{"formula": "rhombohedral gold indium selenide (AuInSe2)", "sg": "R3m, No. 160", "case": "(11-20) face, 6.5 Å thick", "xc": "GGA-PBEsol", "mean nearest-neighbor separation [Å]": 2.523, "height difference between the highest and lowest nuclei in the film [Å]": 5.014, "minimum interatomic distance [Å]": 2.454}
{"formula": "tetragonal Fe-Co-Pd compound Fe2CoPd(110) surface", "sg": "P4/mmm, No. 123", "case": "3.9 Å thick", "xc": "GGA-PBE", "mean nearest-neighbor separation [Å]": 2.410, "height difference between the highest and lowest nuclei in the film [Å]": 1.956, "minimum interatomic distance [Å]": 2.331}
{"formula": "monoclinic vanadium niobium oxide (VNbO4)", "sg": "P2_1/c, No. 14", "case": "(010) face, 9.4 Å thick", "xc": "GGA-PBEsol", "mean nearest-neighbor separation [Å]": 1.887, "height difference between the highest and lowest nuclei in the film [Å]": 9.112, "minimum interatomic distance [Å]": 1.793}
{"formula": "rhombohedral scandium oxide (Sc2O3)", "sg": "R-3, No. 148", "case": "(11-20) face, 5.4 Å thick", "xc": "GGA-PBEsol", "mean nearest-neighbor separation [Å]": 2.008, "height difference between the highest and lowest nuclei in the film [Å]": 3.971, "minimum interatomic distance [Å]": 1.971}
{"formula": "orthorhombic ordered Sn0.5Si0.5O2(010) surface", "sg": "Cmmm, No. 65", "case": "9.7 Å thick", "xc": "r²SCAN", "mean nearest-neighbor separation [Å]": 1.844, "height difference between the highest and lowest nuclei in the film [Å]": 8.755, "minimum interatomic distance [Å]": 1.719}
{"formula": "orthorhombic Ga3P2As(110) surface", "sg": "Cmc2_1, No. 36", "case": "11.4 Å thick", "xc": "GGA-PBEsol", "mean nearest-neighbor separation [Å]": 2.344, "height difference between the highest and lowest nuclei in the film [Å]": 10.89, "minimum interatomic distance [Å]": 2.285}
{"formula": "tetragonal Be-Fe-Ni compound BeFeNi2(110) surface", "sg": "P4/mmm, No. 123", "case": "5.4 Å thick", "xc": "GGA-PBE", "mean nearest-neighbor separation [Å]": 2.291, "height difference between the highest and lowest nuclei in the film [Å]": 3.549, "minimum interatomic distance [Å]": 2.205}
{"formula": "CuPt-ordered GaP0.5As0.5(11-20) surface", "case": "8.0 Å thick", "xc": "GGA-PBE", "mean nearest-neighbor separation [Å]": 2.390, "height difference between the highest and lowest nuclei in the film [Å]": 6.657, "minimum interatomic distance [Å]": 2.353}
{"formula": "Y2ScAlO6", "case": "(11-20) film, about 8 Å thick, with S for the outermost O", "xc": "GGA-PBEsol", "mean nearest-neighbor separation [Å]": 2.026, "height difference Δz between the highest and lowest atoms [Å]": 8.483, "substituent–host NN distance in the slab [Å]": 2.272}
{"formula": "tetragonal thorium antimonide (ThSb2)", "sg": "P4/nmm, No. 129", "case": "(100) face, 6.5 Å thick", "xc": "r²SCAN", "mean nearest-neighbor separation [Å]": 3.124, "height difference between the highest and lowest nuclei in the film [Å]": 4.458, "minimum interatomic distance [Å]": 3.089}
{"formula": "hcp Re(0001) surface", "case": "11.1 Å thick", "xc": "GGA-PBEsol", "mean nearest-neighbor separation [Å]": 2.668, "height difference between the highest and lowest nuclei in the film [Å]": 8.747, "minimum interatomic distance [Å]": 2.647}
{"formula": "trigonal Ga2Al2N3P(11-20) surface", "sg": "P3m1, No. 156", "case": "8.3 Å thick", "xc": "GGA-PBE", "mean nearest-neighbor separation [Å]": 1.943, "height difference between the highest and lowest nuclei in the film [Å]": 8.174, "minimum interatomic distance [Å]": 1.798}
{"formula": "Ga3AlN4", "sg": "Cm", "case": "(010) surface, 6.3 Å film", "xc": "LDA", "mean nearest-neighbor separation [Å]": 1.837, "height difference between the highest and lowest nuclei in the film [Å]": 4.777, "minimum interatomic distance [Å]": 1.773}
{"formula": "monoclinic tantalum manganese germanide (TaMnGe4)", "sg": "C2/m, No. 12", "case": "(100) face, 4.1 Å thick", "xc": "LDA", "mean nearest-neighbor separation [Å]": 2.565, "height difference between the highest and lowest nuclei in the film [Å]": 2.574, "minimum interatomic distance [Å]": 2.530}
{"formula": "orthorhombic chromium tantalum oxide (CrTaO4)", "sg": "Cmmm, No. 65", "case": "(010) face, 6.6 Å thick", "xc": "GGA-PBEsol", "mean nearest-neighbor separation [Å]": 1.917, "height difference between the highest and lowest nuclei in the film [Å]": 5.932, "minimum interatomic distance [Å]": 1.866}
{"formula": "GdCl3", "sg": "P63/m", "case": "(0001) surface, 6.1 Å film", "xc": "GGA-PBE", "mean nearest-neighbor separation [Å]": 2.724, "height difference between the highest and lowest nuclei in the film [Å]": 4.588, "minimum interatomic distance [Å]": 2.665}
{"formula": "hexagonal Ta-Cu compound TaCu(11-20) surface", "sg": "P-6m2, No. 187", "case": "9.8 Å thick", "xc": "GGA-PBE", "mean nearest-neighbor separation [Å]": 2.604, "height difference between the highest and lowest nuclei in the film [Å]": 8.146, "minimum interatomic distance [Å]": 2.496}
{"formula": "tetragonal ruthenium palladium nickel germanide (RuPd2NiGe2)", "sg": "P4/nmm, No. 129", "case": "(100) face, 5.5 Å thick", "xc": "GGA-PBEsol", "mean nearest-neighbor separation [Å]": 2.436, "height difference between the highest and lowest nuclei in the film [Å]": 3.848, "minimum interatomic distance [Å]": 2.347}
{"formula": "cubic indium nitride (InN)", "sg": "F-43m, No. 216", "case": "(110) face, 12.5 Å thick", "xc": "r²SCAN", "mean nearest-neighbor separation [Å]": 2.133, "height difference between the highest and lowest nuclei in the film [Å]": 10.70, "minimum interatomic distance [Å]": 2.063}
{"formula": "orthorhombic cobalt nickel silicide (CoNiSi2)", "sg": "Pmn2_1, No. 31", "case": "(010) face, 5.2 Å thick", "xc": "r²SCAN", "mean nearest-neighbor separation [Å]": 2.252, "height difference between the highest and lowest nuclei in the film [Å]": 4.237, "minimum interatomic distance [Å]": 2.241}
{"formula": "monoclinic ordered W0.5Mo0.5Si2(100) surface", "sg": "C2/m, No. 12", "case": "3.9 Å thick", "xc": "GGA-PBEsol", "mean nearest-neighbor separation [Å]": 2.491, "height difference between the highest and lowest nuclei in the film [Å]": 2.452, "minimum interatomic distance [Å]": 2.451}
{"formula": "chalcopyrite CuGaSe2(110) surface", "case": "5.9 Å thick", "xc": "GGA-PBEsol", "mean nearest-neighbor separation [Å]": 2.357, "height difference between the highest and lowest nuclei in the film [Å]": 4.543, "minimum interatomic distance [Å]": 2.326}
{"formula": "rhombohedral bismuth antimonide (BiSb3)", "sg": "R3m, No. 160", "case": "(11-20) face, 8.8 Å thick", "xc": "GGA-PBEsol", "mean nearest-neighbor separation [Å]": 2.920, "height difference between the highest and lowest nuclei in the film [Å]": 6.984, "minimum interatomic distance [Å]": 2.881}
{"formula": "face-centered cubic Co(110) surface", "case": "20.0 Å thick", "xc": "GGA-PBE", "mean nearest-neighbor separation [Å]": 2.445, "height difference between the highest and lowest nuclei in the film [Å]": 18.42, "minimum interatomic distance [Å]": 2.363}
{"formula": "tetragonal gallium aluminum arsenide (GaAl2As3)", "sg": "I-4m2, No. 119", "case": "(100) face, 4.0 Å thick", "xc": "GGA-PBEsol", "mean nearest-neighbor separation [Å]": 2.404, "height difference between the highest and lowest nuclei in the film [Å]": 2.864, "minimum interatomic distance [Å]": 2.398}
{"formula": "rhombohedral TiNbCN(11-20) surface", "sg": "R3m, No. 160", "case": "9.3 Å thick", "xc": "GGA-PBE", "mean nearest-neighbor separation [Å]": 2.088, "height difference between the highest and lowest nuclei in the film [Å]": 7.770, "minimum interatomic distance [Å]": 1.983}
{"formula": "monoclinic Sn2BiSb3Te8", "sg": "Pm, No. 6", "case": "two-dimensional structure, 2 layers thick", "xc": "rev-vdW-DF2", "mean nearest-neighbor separation [Å]": 3.071, "height difference Δz between the highest and lowest atoms [Å]": 25.10, "average interlayer spacing [Å]": 13.91}
{"formula": "rock-salt LuS(001) surface", "sg": "Fm-3m, No. 225", "case": "10.6 Å thick", "xc": "GGA-PBEsol", "mean nearest-neighbor separation [Å]": 2.606, "height difference between the highest and lowest nuclei in the film [Å]": 8.333, "minimum interatomic distance [Å]": 2.542}
{"formula": "Ga2Al2SiO8", "sg": "C2/m", "case": "(001) surface, 22.3 Å film", "xc": "GGA-PBEsol", "mean nearest-neighbor separation [Å]": 1.805, "height difference between the highest and lowest nuclei in the film [Å]": 21.76, "minimum interatomic distance [Å]": 1.731}
{"formula": "rhombohedral zirconium niobium carbide (ZrNbC2)", "sg": "R-3m, No. 166", "case": "(11-20) face, 9.6 Å thick", "xc": "r²SCAN", "mean nearest-neighbor separation [Å]": 2.165, "height difference between the highest and lowest nuclei in the film [Å]": 8.021, "minimum interatomic distance [Å]": 2.067}
{"formula": "orthorhombic Na2TeO3(100) surface", "sg": "Pma2, No. 28", "case": "5.3 Å thick", "xc": "r²SCAN", "mean nearest-neighbor separation [Å]": 2.077, "height difference between the highest and lowest nuclei in the film [Å]": 3.022}
{"formula": "D023 ZrAl3", "sg": "I4/mmm", "case": "(100) surface, 6.0 Å film", "xc": "GGA-PBEsol", "mean nearest-neighbor separation [Å]": 2.818, "height difference between the highest and lowest nuclei in the film [Å]": 4.172, "minimum interatomic distance [Å]": 2.786}